First-principles data

Task: estimate the DFT (PBE) result for InCu2BiSb2 (space group #160).
Answer: average volume per atom 24.3 A^3/atom

Q: What does DFT (PBEsol) give for Hg2Mg5S6Te (space group R3m)?
A: The density is 4.044 g/cm^3, the nearest-neighbor distance averaged over all atoms is 2.488 Å, the unit-cell parameter a is 4.119 Å, the lattice constant c is 70.66 Å and the average nearest-neighbor distance at the 4-coordinate Mg site is 2.522 Å.

Task: estimate the PBE+D3(BJ) result for NbPt3S6Se2 (space group #10) (under 6 GPa pressure).
Answer: longest Pt bond length in the first coordination shell 2.545 Å and ΔV/V0 -9.092 %

Q: What does PET-OMat-S (machine-learned potential) give for In4AlN3Sb2 (space group #160)?
A: The E_form is -0.12 eV per atom.

Task: estimate the DFT (PBE) result for HfGeSi2O8 (space group #3).
Answer: me* 0.51 m_0

Task: estimate the DFT (PBE) result for YSc2In2N5 (space group #8) ((001) biaxial strain, ε∥ = -3%, ε⊥ = 0).
Answer: nearest-neighbor distance averaged over all atoms 2.246 Å, minimum first-shell distance around N 2.215 Å and longest N bond length in the first coordination shell 2.462 Å

Q: What does SevenNet-l3i5 (machine-learned potential) give for L21 Ru2FeSi?
A: The average volume per atom is 12.9 A^3/atom.

Q: What does DFT (PBE) give for ScAu2FeO4 (space group #12)?
A: The largest on-site spin moment is 3.815 μ_B.

Q: What does DFT (PBEsol) give for CoNiSi4 (space group C2/m) (-2.4% uniaxial strain along [100])?
A: The longest Ni bond length in the first coordination shell is 2.337 Å and the avg. transverse strain εT is 0.694 %.

Task: estimate the PBE+U result for La3Ga5MnO14 (space group #150).
Answer: average volume per atom 13.3 A^3/atom

Q: What does r2SCAN+D3(BJ) give for trigonal Te (space group P3221) (-0.8% biaxial strain in the (0001) plane)?
A: The lowest ω_opt(Γ) (< 0 if imaginary) is 87.82 1/cm.

Task: estimate the SevenNet-0 (machine-learned potential) result for Ir2PtNiSi4 (space group #6).
Answer: average volume per atom 14.3 A^3/atom